Calculated properties

Compound & Symmetry & System & Functional & Remark & Result \\
\hline
Al-terminated RuAl(100) slab with one Ga atom substituted for Al in its uppermost atomic plane & - & - & r2SCAN+rVV10 on rescaled rev-vdW-DF2 geometries & the same calculation in rev-vdW-DF2 missed its lab check on pure metals & ΔE for host + GaH$_3$(g) → host with Ga in place of one Al + 3/2 H$_2$(g) + Al(s) -1.15 eV; E$_{segr}$ from a like site at 5.8 Å depth to this site (negative if exothermic) -0.32 eV \\
reaction of H$_2$O$_2$ with GeHF(SiH$_3$)$_2$ in water to give H$_2$O and GeF(OH)(SiH$_3$)$_2$ & - & undissociated molecules at 1 mol/L in pure water, no explicit solvent & r2SCAN-D4/SMD//B3LYP-D4 & checked against only a few measurements & ΔG of reaction (25 °C) -370.1 kJ mol⁻¹ \\
low-density amorphous form of SiO$_2$ & - & one Cl2 molecule, at one cell's bottleneck, in a ring of 10 Si and 10 O atoms, centred 2.81 Å from the nearest atom of the undisturbed glass, closest contact Cl to O 2.98 Å & r2SCAN+rVV10 & the glass is a bond-switching model & site-to-site jump distance across the barrier 4.1 Å; maximum net displacement of a glass atom in the jump over the barrier 0.1 Å; diffusion barrier of that individual hop from its less stable site, with coarser settings 0.10 eV; E$_{TS}$ − E(deeper site) for that single hop at coarser settings 0.26 eV \\
adsorbed SiHN(C(CH$_3$)(NCH(CH$_3$)$_2$))(CH(CH$_3$)$_2$) on NiSi(111) (Ni/Si termination) & - & - & RPBE//rev-vdW-DF2 & the same calculation in rev-vdW-DF2 missed its lab check; the surface itself rearranges & E$_f$ (vs. CH$_4$(g), NH$_3$(g), SiH$_4$(g), H$_2$(g)) 7.91 eV \\
Pt_2 adsorbed on O-for-N substituted TiN(111) (the next N layer fully replaced by O) & - & lowest form found, unreacted with the surface & r2SCAN+rVV10 & this method missed its lab check; rests on an intact structure that is metastable against reacting with the surface; an idealized termination & per-atom dissociation energy of the supported cluster into isolated adatoms 0.81 eV; detachment energy of one atom to an isolated adatom 1.63 eV; energy per atom above the bulk-metal reference 3.50 eV; binding energy per atom relative to free atoms (positive = bound) 2.61 eV \\
monoclinic (P21/c) HfO2 with Gd on 6.25% of the cation sites and compensating vacancies on 1.56% of the O sites & - & clamped to the polar phase's (111) plane at 0% biaxial strain, in its own lowest orientation, one quasi-random Hf30Gd2O63 cell & DFT (r2SCAN) & not checked against measurements; the monoclinic phase is strongly distorted & shortest edge length of the pseudo-cubic unit cell 5.091 Å; middle pseudocubic lattice parameter 5.195 Å; length of the longest pseudocubic cell edge 5.407 Å \\
bcc tungsten (001) junction containing 8.3 fluorine atoms per square nanometre at the interface & - & listed from the bottom up, close-packed rows parallel & RPBE & the same calculation in r2SCAN missed its lab check; an idealized interface & W$_{sep}$ (weakest cleavage plane) 1.87 J m-2 \\
magnesium oxide (MgO) & Fm$\bar{3}$m & O PKA, bonded to 6 Mg, 184-atom cell at 0 K, kicked along [0.2 -0.44 1], 26° from pointing at a bonded neighbour, on a line that passes 0.8 Å from the Mg atom 4.6 Å ahead, one trajectory after a recoil of 42.8 eV & PBEsol on r2SCAN geometries & not checked against measurements & stored energy of the relaxed damage 9.31 eV \\
polar orthorhombic (Pca21) HfO$_2$ with Ba on 3.12% of the cation sites and compensating vacancies on 1.56% of the O sites & - & (001) film at -3% biaxial strain, one quasi-random Hf31BaO63 cell, single domain, axis 1 the long one and 3 along the polarization as counted from fluorite & DFT-PBEsol & not checked against measurements; functionals disagree widely & d$_{33}$,f along the film normal -1.39 pm/V \\
beta-silicon nitride & P6$_3$/m & As dopant on a Si site, charge -2, spin 1/2, about C1 symmetry, nucleus: Si with 4 N at 1.64 to 1.78 Å, 3.54 Å from the atom with the most spin & r2SCAN on HSE06 geometries & this charge is never the stable one & Voronoi spin population of the atom 0.015 electrons \\
near-interfacial V_In defect with one H atom added, a-HfO$_2$ on a-In$_2$O$_3$ & - & 3.0 Å into the amorphous In2O3 from interface 1 & hybrid DFT (HSE06) & one site in one model; includes a wider rearrangement of the stack; not checked against measurements & E$_{reaction}$ (passivation, H$_2$ reservoir) at E$_F$ = E$_{midgap}$ of amorphous In$_2$O$_3$, negative for exothermic -2.51 eV \\
SiI$_2$CH$_3$* → SiICH$_3$* + I* on Mo(110) & - & - & optB88-vdW//rev-vdW-DF2 & the same calculation in rev-vdW-DF2 missed its lab check; the saddle is mainly another motion than the bond's breaking; a reactant or product has no intact minimum; further bonds break past the saddle & energy barrier for the surface reaction from the adsorbed initial state 0.06 eV \\
the reaction CHCHCCHCHC* → CHCCHCHC* + CH* on Ni(111) & - & - & rev-vdW-DF2 & not checked against measurements & reaction energy with each species adsorbed separately -0.20 eV \\
Ir_Mo in a-Mo$_2$C & - & mean over sites & RPBE on r2SCAN geometries & not checked against measurements; a learned potential made the glass & substitution energy with bulk Ir and bulk Mo as reference states 0.20 eV \\
wurtzite beryllium oxide & P6$_3$mc & In dopant on a Be site, in the growth that favours it most, with chemical potentials relative to the elements of -0.02 eV for In and -2.88 eV for Be & r2SCAN with HSE06 band edges & not converged with the cell's size; an unsure finite-size correction; not checked against measurements & formation energy (charge -3, Fermi level at VBM) 31.07 eV; formation energy (charge -4, Fermi level at VBM) 41.26 eV \\
amorphous InGaZnO$_4$ cooled from the melt at 3 K/ps & - & O atom (bonded to 2 Ga and 1 Zn; 2.52 Å from the defect) at an O vacancy (charge 0; the missing O was bonded to 3 Ga; nearest metals Ga at 1.7 Å, Ga at 1.9 Å, Ga at 2.4 Å, Ga at 2.8 Å and Zn at 3.3 Å) & DFT (r2SCAN) & such values missed their lab check; a learned potential made the glass & oxygen-17 quadrupolar coupling C_Q 4.63 MHz; η$_Q$ 0.51 \\
a-InGaZnO (In:Ga:Zn = 2:3:1) with one O atom replaced by F & - & charge +1, as a fluoride ion, with F bonded to Ga at 1.98 Å, In at 2.21 Å, Zn at 2.38 Å & DFT (r2SCAN) & a learned potential made the glass & largest harmonic vibrational wavenumber with only the defect atoms free to move 405 cm^-1; AIM charge q(F) of that atom -0.81 e \\
molybdenum disilicide (MoSi$_2$) & - & (2 1 $\bar{3}$) face, C11b structure, unreconstructed, vicinal to (110) & r2SCAN+rVV10 on rescaled PBEsol geometries & not checked against measurements & work function 4.24 eV \\
interstitial O in amorphous In-Zn oxide (In:Zn = 1:1) & - & charge -2, as an oxide ion, with O bonded to Zn at 2.03 Å, In at 2.17 Å, Zn at 2.19 Å, In at 2.22 Å & DFT (r2SCAN) & a learned potential made the glass & largest harmonic vibrational wavenumber with only the defect atoms free to move 492 cm^-1; AIM charge q(O) of that atom -1.29 e \\
the gas-phase dissociative electron attachment e⁻ + GeMeEt → GeMe⁻ + C2H5 & - & - & ωB97M-V//ωB97X-D3(BJ) & not checked against measurements & thermochemical onset at 0 K 1.84 eV \\
gas-phase dissociative ionization e⁻ + RhMeCl → RhCl⁺ + CH3 + 2 e⁻ & - & - & B2GP-PLYP-D3(BJ)//ωB97X-D3(BJ) & not checked against measurements & thermochemical onset at 0 K 11.19 eV \\
bare α-Al2O3(0001) & - & Si atom (in SiH2; bonded to 2 H, and to 3 O of the surface) of reacted SiH2Cl2 (split into SiH2 (on O) and 2 × Cl (on Al)), coverage 0.73 per nm² & r2SCAN ΔSCF on r2SCAN+rVV10 geometries & not checked against measurements; other products may be lower & Si 2p3/2 binding energy shift with respect to Si bound to 2 H and 2 Cl atoms in gaseous SiH$_2$Cl$_2$ -2.27 eV; initial-state term of the Si 2p3/2 BE shift against Si with bonds to 2 H and 2 Cl in SiH$_2$Cl$_2$ vapour -1.14 eV; final-state (relaxation) contribution to the Si 2p3/2 binding-energy shift vs Si bound to 2 H and 2 Cl in gaseous SiH$_2$Cl$_2$ -1.13 eV \\
wurtzite GaN with Gd on 8.33% of the cation sites & - & (0001) film at +3% biaxial strain, one quasi-random Ga44Gd4N48 cell, single domain & r2SCAN+rVV10 & not checked against measurements & piezoelectric modulus e$_{33}$ 1.47 C m⁻²; piezoelectric modulus e$_{31}$ -0.23 C m⁻²; piezoelectric modulus e$_{15}$ -0.14 C m⁻²; e$_{31}$,eff of a substrate-clamped thin film -0.70 C m⁻² \\
the gas-phase dissociative electron attachment e⁻ + AlH3(SMe2) → AlH3⁻ + Me2S & - & - & ωB97M-V//ωB97X-D3(BJ) & not checked against measurements & thermochemical onset at 0 K 0.62 eV \\